Calculated properties

When an ultrathin sheet of W₂S₃Se (Cm, no. 8) (3 layers) is calculated with LDA (remark: doubtful), the conduction band minimum below the vacuum level is 3.85 eV.

When the (112̄0) surface of In₃AsSb₂ (P3m1, no. 156) (9.0 Å film) is calculated with PBEsol, the ionization energy is 4.69 eV.

When a substitutional cobalt impurity at the ruthenium site (site 1 of 2) in triclinic RuP₄ (1 in 6) is calculated with r2SCAN, the total spin moment ms of the cell is 1 μB and the highest spin magnetic moment among all atomic sites is 0.832 μB.

When the (100) surface of NaAlSi (P4/nmm, no. 129) (12.3 Å film) is calculated with r2SCAN, the ionization energy is 3.44 eV.

We ran r2SCAN on a neutral calcium-on-aluminum antisite defect in C15 CaAl₂ (24-atom cell) and found that its DOS within ~0.4 eV of EF is 0.450 states/eV per atom.

When a neutral Al vacancy in Hf2CuAl3 (R-3m) (24-atom cell) is calculated with PBE, the mean outward displacement of first-shell atoms from the defect site is -0.072 angstrom and the maximum change in position of a host atom is 0.123 angstrom.

We ran PBE on the (0001) surface of geikielite (MgTiO₃) (18.5 Å film) and found that its ionization energy is 5.88 eV.

We ran PBE on the (010) surface of SiSn (Imm2, no. 44) (11.1 Å film, hydrogen-capped) and found that its ionization energy is 4.63 eV.

When the (110) surface of CsCl-type HfRu (9.1 Å film) is calculated with vdW-DF-cx, the vacuum work function is 4.13 eV.

When the (112̄0) surface of In₂NP (P3m1, no. 156) (7.8 Å film) is calculated with PBE, the conduction band minimum below the vacuum level is 4.60 eV.

When a substitutional calcium impurity at the lanthanum site in LaLuO₂S (P3m1, no. 156) (under +1.5% of biaxial strain in the (0001) plane (on the ordered crystal's own axes), 1 in 7) is calculated with PBEsol+D3(BJ), the total spin moment ms of the cell is 1 μB and the highest spin magnetic moment among all atomic sites is 0.199 μB.

We ran SevenNet-l3i5 (machine-learned potential) on the (010) surface of Na2LiN3O6 (Imm2) (5.1 Å film) and found that its E_surf is 0.23 J m-2.

When the (001) surface of CoNiSi2 (P21) (8.9 Å film) is calculated with PET-OMat-S (machine-learned potential), the E_surf is 1.17 J m-2.

We ran rev-vdW-DF2 on the (100) surface of Si5C2Ge3 (I-4m2) (7.1 Å film) (remark: doubtful: it includes the strain energy of another functional's geometry) and found that its E_surf is 1.09 J m-2.

We ran PBEsol on an ultrathin sheet of GeSb₂SeTe₃ (remark: doubtful) and found that its conduction band minimum below the vacuum level is 4.03 eV.

When a neutral bismuth-on-tellurium antisite defect in a sheet of Bi₂Te₂Se (35-atom cell) is calculated with PBE, the vertical height h between the lowest and highest atoms is 7.544 angstrom, the mean outward displacement of first-shell atoms from the defect site is -0.094 angstrom and the maximum change in position of a host atom is 0.094 angstrom.

When the (001) surface of rock-salt CdS (Fm3̄m, no. 225) (10.8 Å film) is calculated with PBE, the conduction band minimum below the vacuum level is 4.74 eV. Experiment gives CdS (P63mc) an electron affinity of 4.5 eV (n-type).

When an ultrathin sheet of MoSeTe (P6₃mc, no. 186) (2 layers) is calculated with optB88-vdW (remark: doubtful), the ionization energy is 4.41 eV.

When Zr₂CS MAX phase is calculated with LDA, the DOS within ~0.2 eV of EF is 0.194 states/eV per atom.

We ran PBE on Zr₄CN₃ (Pm3̄m, no. 221) and found that its volume is 12.4 A^3/atom.

We ran PBEsol on a neutral zirconium-on-vanadium antisite defect in ZrVF₆ (I4/mmm, no. 139) (32-atom cell) and found that its total spin moment ms of the cell is 1 μB and its highest spin magnetic moment among all atomic sites is 2.046 μB.

When YZnPO (R3̄m, no. 166) is calculated with PBEsol, the enthalpy of formation is -1.94 eV/atom.

When a neutral vacancy on the magnesium sublattice (site 3 of 3) in Mg₇Al (P6̄m2, no. 187) (48-atom cell) is calculated with revPBE, the DOS within ~0.4 eV of EF is 0.414 states/eV per atom.

When the (001) surface of HfZrN₂ (I4₁/amd, no. 141) (6.8 Å film) is calculated with PBE, the nearest-neighbor distance averaged over all atoms is 2.217 angstrom, the vertical distance between the film's topmost and bottommost nuclei is 4.804 angstrom and the minimum distance between any two atoms is 2.117 angstrom.